First-principles data

Ti5Sb3 [I4/mcm] by DFT-PBEsol => formation energy per atom -0.52 eV per atom
Cs2PtHgBr6 [I4/mmm] by DFT-r2SCAN => formation energy per atom -1.24 eV per atom
Ti4Pd4Zn [I4/mmm] by DFT-HSE06 (remark: doubtful: it includes the strain energy of another functional's geometry) => formation energy per atom -0.54 eV per atom
Au3Ag [P-6m2] by DFT-PBEsol => formation energy per atom -0.02 eV per atom
Co2Cu5Al [Pmm2] by MACE-MPA-0 (machine-learned potential) => formation energy per atom 0.00 eV per atom
ordered Mo0.75W0.25Se0.25S1.75 [Cm] by r2SCAN+D3(BJ)-ATM (remark: doubtful: it includes the strain energy of another functional's geometry) => formation energy per atom -1.01 eV per atom
CrGaSe3 [Cmc21] by rVV10 => formation energy per atom -0.51 eV per atom
LaRu2SiAs [I4mm] by r2SCAN+SOC (remark: doubtful: it includes the strain energy of another functional's geometry) => formation energy per atom -0.95 eV per atom
Sr2OsRhO6 [R-3] by DFT-HSE06 (remark: doubtful: it includes the strain energy of another functional's geometry) => formation energy per atom -1.84 eV per atom
Sr6HfO8 [Fm-3m] by DFT-HSE06 (remark: doubtful: it includes the strain energy of another functional's geometry) => formation energy per atom -3.03 eV per atom
ordered Mg0.5Zn0.5O [P-4m2] by DFT-HSE06 => formation energy per atom -2.11 eV per atom
GaSnBi [I4mm] by DFT-r2SCAN => formation energy per atom 0.22 eV per atom
ordered Mg0.25Zn0.5Cd0.25S0.25Se0.25Te0.5 [P1] by DFT-r2SCAN => formation energy per atom -0.83 eV per atom
Hf2ZrNi2Pd2As4 [Fmm2] by optB88-vdW (remark: doubtful: it includes the strain energy of another functional's geometry) => formation energy per atom -0.63 eV per atom
Ca2Al3Se6 [C2/m] by r2SCAN+D3(BJ)-ATM => formation energy per atom -1.28 eV per atom
BaY3Ru [P63/mmc] by DFT-r2SCAN => formation energy per atom -0.19 eV per atom